rev-vdW-DF2 run on SiI2OCH(CH3)2 adsorbed on Si/Ti-terminated C54-TiSi2(131) (axes a < b < c) (remark: some starts fell apart, so it may be short-lived) finished: length of the longest Si-I bond within the adsorbed species = 2.88 angstrom